Computed values

When the (10-2) surface of InAu5Cu in P2_1/m, No. 11 is calculated with r²SCAN, the vacuum work function is 4.77 eV.

We ran r2SCAN+rVV10 on the (0001) surface of Hf2InAsTe2 in P-3m1, No. 164 and found that its vacuum work function is 3.36 eV.

We ran r²SCAN on the (11-22) surface of Pb3Zr5O in P6_3/mcm, No. 193 and found that its vacuum work function is 3.74 eV.

When the (112) surface of SnPt5Hf in P4/mmm, No. 123 is calculated with LDA, the vacuum work function is 5.40 eV.

We ran RPBE on the (116) surface of CoPd7 in I4/mmm and found that its vacuum work function is 4.79 eV.

We ran r2SCAN+rVV10 on the (0001) surface of RePt2 in P-3m1 and found that its vacuum work function is 5.06 eV.

When the (110) surface of Ti3GaN in Pm-3m is calculated with r²SCAN, the vacuum work function is 2.92 eV.

When the (0001) surface of cesium graphite in P6_3/mmc, No. 194 is calculated with r²SCAN, the vacuum work function is 1.98 eV.

We ran LDA on the (001) surface of Zr3Hf6ScN12 in P2/m, No. 10 and found that its vacuum work function is 4.16 eV.

We ran r²SCAN on the (01-11) surface of CuPt4B2 in P-3m1, No. 164 and found that its vacuum work function is 5.25 eV.

We ran r²SCAN on the (01-15) surface of L11 PtCu in R-3m and found that its vacuum work function is 4.99 eV.

We ran r²SCAN on the (130) surface of niobium-germanium in P4_2/n, No. 86 and found that its vacuum work function is 3.92 eV.